Computed values

At the r2SCAN shifted to the HSE06 gap level, RbUOsO6 (space group No. 74) shows a n_a(589 nm) of 5.74, an index of refraction along b at a wavelength of 589 nm of 2.59 and a n (E ∥ c, λ = 589 nm) of 2.78.
According to r2SCAN shifted to the HSE06 gap, aluminum antimonate (space group No. 109) has an index of refraction at 589 nm for light polarized perpendicular to the c-axis of 1.86 and a n (E ∥ c, λ = 589 nm) of 1.94.
According to r2SCAN+U shifted to the HSE06 gap, Bi2NiO6 (space group No. 58) has a n_a(589 nm) of 2.63, an index of refraction along b at a wavelength of 589 nm of 2.89 and a n (E ∥ c, λ = 589 nm) of 2.73.
At the r2SCAN shifted to the HSE06 gap level, MgCd2As2 (space group P-3m1) shows an index of refraction at 589 nm for light polarized perpendicular to the c-axis of 4.36 and a n (E ∥ c, λ = 589 nm) of 4.74.
According to r2SCAN+rVV10 shifted to the HSE06 gap, CuC6O6S2F4·6H2O (space group No. 2) has a real part of the refractive index at 589 nm with the electric field 46° off the a axis of 1.47, a principal index of refraction at λ = 589 nm with vibration direction 50° from c of 1.64 and a refractive index at 589 nm in a direction 37° from the b axis of 1.64.
At the r2SCAN shifted to the HSE06 gap + SOC level, SbAtBr2 (space group C2/m) shows a real part of the refractive index at 589 nm with the electric field 37° off the a axis of 2.79, a principal index of refraction at λ = 589 nm with vibration direction 51° from c of 3.77 and an index of refraction along b at a wavelength of 589 nm of 4.08.
At the r2SCAN shifted to the HSE06 gap level, Pm(CN2)Cl (space group No. 11) shows a refractive index n for 589 nm light polarised almost normal to the a–b plane of 1.97, an index of refraction along b at a wavelength of 589 nm of 1.98 and a real part of the refractive index at 589 nm with the electric field 10° off the a axis of 2.46.
At the r2SCAN shifted to the HSE06 gap level, Fr2K4Zn2O5 (space group No. 12) shows a principal index of refraction at λ = 589 nm with vibration direction 38° from c of 1.81, an index of refraction along b at a wavelength of 589 nm of 1.88 and a real part of the refractive index at 589 nm with the electric field 38° off the a axis of 1.89.
At the r2SCAN shifted to the HSE06 gap level, GdHSe (space group P-6m2) shows an index of refraction at 589 nm for light polarized perpendicular to the c-axis of 2.96 and a n (E ∥ c, λ = 589 nm) of 2.98.
According to r2SCAN shifted to the HSE06 gap + SOC, Cs2RbPb2Cl7 (space group No. 139) has an index of refraction at 589 nm for light polarized perpendicular to the c-axis of 2.13 and a n (E ∥ c, λ = 589 nm) of 1.96.
At the r2SCAN+U shifted to the HSE06 gap level, CaMn2O6 (space group No. 12) shows an index of refraction along b at a wavelength of 589 nm of 2.12, a principal index of refraction at λ = 589 nm with vibration direction 3° from c of 3.12 and a refractive index nearly perpendicular to (100) at a wavelength of 589 nm of 5.14.
At the r2SCAN+rVV10 shifted to the HSE06 gap level, Nd4S3Br6 (space group No. 15) shows an index of refraction along b at a wavelength of 589 nm of 2.27, a n_a(589 nm) of 2.32 and a refractive index at 589 nm normal to the ab plane of 2.36.
At the r2SCAN shifted to the HSE06 gap level, Ag2As2O7 (space group No. 12) shows a real part of the refractive index at 589 nm with the electric field 32° off the a axis of 2.10, a principal index of refraction at λ = 589 nm with vibration direction 50° from c of 3.08 and an index of refraction along b at a wavelength of 589 nm of 4.70.
At the r2SCAN shifted to the HSE06 gap + SOC level, CsTlBeBr4 (space group P21/m) shows an index of refraction along b at a wavelength of 589 nm of 1.93, a refractive index n for 589 nm light polarised almost normal to the a–b plane of 1.97 and a real part of the refractive index at 589 nm with the electric field 6° off the a axis of 1.99.
Experiment gives AlP3O9 (amorphous) a refractive index of 1.531 (at 546.1 nm). According to r2SCAN shifted to the HSE06 gap, aluminum metaphosphate (space group No. 9) has an index of refraction along b at a wavelength of 589 nm of 1.57, a real part of the refractive index at 589 nm with the electric field 47° off the a axis of 1.59 and a principal index of refraction at λ = 589 nm with vibration direction 10° from c of 1.59.
At the r2SCAN shifted to the HSE06 gap level, KCu(HSeO3)2Cl (space group P2/c) shows an index of refraction along b at a wavelength of 589 nm of 1.71, a refractive index nearly perpendicular to (100) at a wavelength of 589 nm of 1.72 and a principal index of refraction at λ = 589 nm with vibration direction 7° from c of 1.83.
At the r2SCAN shifted to the HSE06 gap level, Tm2CuB4O10 (space group No. 14) shows an index of refraction along b at a wavelength of 589 nm of 1.77, a real part of the refractive index at 589 nm with the electric field 14° off the a axis of 1.82 and a principal index of refraction at λ = 589 nm with vibration direction 13° from c of 1.83.
At the r2SCAN shifted to the HSE06 gap level, Li3BaMnN3 (space group R-3) shows an index of refraction at 589 nm for light polarized perpendicular to the c-axis of 2.86 and a n (E ∥ c, λ = 589 nm) of 2.48.
According to r2SCAN+rVV10 shifted to the HSE06 gap, CsKZn2Sb2 (space group No. 164) has an index of refraction at 589 nm for light polarized perpendicular to the c-axis of 4.13 and a n (E ∥ c, λ = 589 nm) of 2.63.
At the r2SCAN+rVV10 shifted to the HSE06 gap level, copper selenite (space group No. 12) shows a principal index of refraction at λ = 589 nm with vibration direction 33° from c of 1.89, a real part of the refractive index at 589 nm with the electric field 17° off the a axis of 2.15 and an index of refraction along b at a wavelength of 589 nm of 2.28.
According to r2SCAN shifted to the HSE06 gap, Nb15MoO40F (space group No. 5) has an index of refraction along b at a wavelength of 589 nm of 2.20, a real part of the refractive index at 589 nm with the electric field 16° off the a axis of 2.27 and a principal index of refraction at λ = 589 nm with vibration direction 40° from c of 2.35.
At the r2SCAN+rVV10 shifted to the HSE06 gap level, lithium formate monohydrate (CH3LiO3) shows a n_a(589 nm) of 1.53, an index of refraction along b at a wavelength of 589 nm of 1.39 and a n (E ∥ c, λ = 589 nm) of 1.58.
At the r2SCAN+rVV10 shifted to the HSE06 gap level, C22H30O4S2Si2 (space group No. 2) shows a refractive index at 589 nm in a direction 43° from the b axis of 1.61, a principal index of refraction at λ = 589 nm with vibration direction 13° from c of 1.71 and a refractive index at 589 nm in a direction 48° from the b axis of 2.37.
According to r2SCAN shifted to the HSE06 gap, BaCuIO6 (space group No. 149) has an index of refraction at 589 nm for light polarized perpendicular to the c-axis of 2.23 and a n (E ∥ c, λ = 589 nm) of 1.96.